Calculated properties

Compound & Symmetry & Method & Bulk modulus B [GPa] \\
\hline
Y$_{2}$Sc$_{2}$O & P4/mmm & r2SCAN+rVV10 & 71 \\
BaZnGe & P6$_{3}$/mmc & r2SCAN+rVV10 & 48 \\
K$_{2}$ZnCl$_{2}$F$_{2}$ & I4/mmm & r2SCAN+rVV10 & 38 \\
Ag$_{2}$BiO$_{3}$ & Pnn2 & r2SCAN & 109 \\
MgCdZn2Se4 & I-42m & r2SCAN+rVV10 & 59 \\
CaFe2Si2 & I4/mmm & r2SCAN & 93 \\
SrMg$_{5}$Si$_{2}$ & Immm & r2SCAN+rVV10 & 48 \\
ZrMn$_{4}$Al$_{8}$ & I4/mmm & r2SCAN & 111 \\
In$_{2}$Te & P$\bar{3}$m1 & r2SCAN & 20 \\
Mg$_{2}$RhZn$_{3}$ & R$\bar{3}$m & r2SCAN+rVV10 & 105 \\
LiCu2 & Fd-3m & r2SCAN+rVV10 & 88 \\
TcIr$_{2}$ & Cmcm & r2SCAN & 371 \\
Hg$_{16}$Cd$_{15}$PtO$_{16}$Se$_{16}$ & P1 & r2SCAN & 56 \\
Zn$_{4}$MnIn$_{2}$Te$_{8}$ & I$\bar{4}$m2 & r2SCAN+rVV10 & 40 \\
ScSiTe$_{3}$ & P2$_{1}$/m & r2SCAN+rVV10 & 30 \\
Sr$_{2}$Si$_{5}$N$_{8}$ & Pmn2$_{1}$ & r2SCAN & 169 \\